Simulation summary

[PBEsol+SOC] Fe3Pd5 in No. 123: electronic density of states near the Fermi level (within about 0.2 eV) = 0.699 states/eV per atom, largest local spin magnetic moment μ_spin = 3.000 Bohr magnetons, magnitude of the largest atomic orbital magnetic moment = 0.065 Bohr magnetons
[r2SCAN+SOC] Pd3AuBi6Sb2(0001) slab in No. 148, film 11.9 angstroms in thickness: work function Φ = 4.11 eV
[DFT-LDA] Ti2NAs in No. 194, neutral As vacancy defect, 32-atom host supercell: electronic density of states near the Fermi level (within about 0.4 eV) = 0.463 states/eV per atom
[PBEsol+DMFT] ScHfRhCo(110) slab in No. 216, film 4.5 angstroms in thickness: maximum PM-phase persistent d-shell moment = 0.188 Bohr magnetons, largest instantaneous d-shell moment m_inst = 1.442 Bohr magnetons, quasiparticle mass enhancement = 1.188
[BEEF-vdW] CoTeBr in No. 59, neutral Br-on-Te antisite, 24-atom host supercell: electronic density of states near the Fermi level (within about 0.4 eV) = 0.726 states/eV per atom, spin polarization near the Fermi level = -12.47 %, net spin magnetic moment per cell = 1.409 Bohr magnetons, largest local spin magnetic moment μ_spin = 0.530 Bohr magnetons
[DFT-LDA] Hf2TiSnS8 in No. 156, neutral Ti-on-Hf antisite (site 1 of 2), 36-atom host supercell, chemical potentials taken from the elemental phases (remark: doubtful: it includes the strain energy of another functional's geometry): formation energy = 0.98 eV
[HSE] CsCl-type RhIn in Pm-3m, Ag substituting for In, 1 in 16: electronic density of states near the Fermi level (within about 0.4 eV) = 0.268 states/eV per atom
[rMS-RPBEl] MnCuO2 in I4122: net magnetization = 1.00 Bohr magnetons per atom
[HSE] Co6Ga5Al(010) slab in No. 65, film 18.1 angstroms in thickness: theoretical bandgap energy = 0.00 eV
[MS-PBEl] Pd5SnSe2, neutral Se-on-Sn antisite in a sheet, 32-atom host supercell: work function Φ = 4.68 eV
[PET-MAD-S 1.6 (machine-learned potential)] La2Zn6Ge3 in P-62m, Al substituting for Zn (7-fold site), 1 in 18: substitution energy E_sub = 0.13 eV
[HISS] CaYSe2 in No. 123, S replacing Se (next to 4 Ca and 2 Y), 25% S doping: electronic density of states near the Fermi level (within about 0.4 eV) = 0.253 states/eV per atom
[r²SCAN] FeCoSn4 in No. 97 (remark: doubtful): volume per atom = 19.1 Å³ per atom
[r²SCAN] Nb6FeRh in No. 200, Ru replacing Rh, substitution level 1/4: cell parameter a = 5.103 Å, avg. dopant–NN distance (12 neighbors) = 2.850 Å, volume change per atom = -0.050 %
[r2SCAN+rVV10] Ta4VCrC4 in R-3m, neutral C vacancy (next to 3 Ta and 3 V), 40-atom cell: electronic density of states near the Fermi level (within about 0.4 eV) = 0.392 states/eV per atom, spin polarization near the Fermi level = 21.43 %, net spin magnetic moment per cell = 7.624 Bohr magnetons, largest local spin magnetic moment μ_spin = 2.105 Bohr magnetons
[GGA-PBEsol] ScNbSi in P4/nmm, (100) surface, 7.7 Å film: work function Φ = 3.71 eV
[DFT-LDA] MgO in Fm-3m, Re substituting for Mg, 1 in 27: net spin magnetic moment per cell = 1 Bohr magnetons, largest local spin magnetic moment μ_spin = 0.786 Bohr magnetons
[PET-MAD-S 1.6 (machine-learned potential)] ScZr3O in Pm-3m, Ti substituting for Sc, 1 in 8: substitution energy E_sub = -0.01 eV
[GGA-PBEsol] ThAu2In, (110)-oriented film, thickness ~12 Å, Hg replacing the outermost Au atoms: work function Φ = 4.03 eV
[r²SCAN] Co3Ni4Al7 in No. 99, Fe replacing Al (site 1 of 7), 14.3% Fe doping: spin polarization near the Fermi level = -14.31 %, largest local spin magnetic moment μ_spin = 3.166 Bohr magnetons
[DFT-LDA] Ba3Ga4Si2(110) slab in No. 12, film 16.2 angstroms in thickness (remark: doubtful: it includes the strain energy of another functional's geometry): surface formation energy = 0.93 J/m²
[HSE06+D3(BJ)] TiRe2S3Se3 in Cm (remark: doubtful): direction-averaged hole mass mh (harmonic mean) = 1.498 m0
[r²SCAN] CrTiWN3 in No. 156, neutral O at an interstitial site, 24-atom host supercell (remark: doubtful): spin polarization near the Fermi level = 26.94 %, largest local spin magnetic moment μ_spin = 2.829 Bohr magnetons
[DFT-LDA] RbCdBiBr6 in P312 (remark: doubtful: it relaxed to a cell whose proportions differ from the given one's by over 8%): theoretical bandgap energy = 3.21 eV
[SCAN+rVV10] Ni3Au2CuSn6 in No. 162: electronic density of states near the Fermi level (within about 0.4 eV) = 0.412 states/eV per atom
[TPSSh] In2Ga3Al2P7 in No. 160, Ge replacing Al (site 1 of 2), 16.7% Ge doping (remark: doubtful): theoretical width of the largest electronic gap close to EF = 0.615 eV, net spin magnetic moment per cell = 1 Bohr magnetons
[mBEEF] BiGaO3(001) slab in No. 14, film 15.1 angstroms in thickness (remark: doubtful: it includes the strain energy of another functional's geometry): surface formation energy = 0.42 J/m²
[GGA-PBEsol] FeN4 (iron tetranitride) in No. 2, (110) slab, film 7.1 angstroms in thickness: surface formation energy = 1.91 J/m²
[mBEEF] SrAuGa2Sn(100) slab in No. 44, film 8.7 angstroms in thickness (remark: doubtful: it includes the strain energy of another functional's geometry): surface formation energy = 0.75 J/m²
[r²SCAN] Nb2Ni9Cu in P4/mmm: electronic density of states near the Fermi level (within about 0.4 eV) = 0.676 states/eV per atom
[DD-RSH-CAM] SrCaGa4O8 in No. 44, neutral F at an interstitial site, 28-atom host supercell (remark: doubtful): theoretical width of the largest electronic gap close to EF = 5.356 eV
[PET-MAD-S 1.6 (machine-learned potential)] Ti3Ir3SiGe2 in No. 189: volume per atom = 14.8 Å³ per atom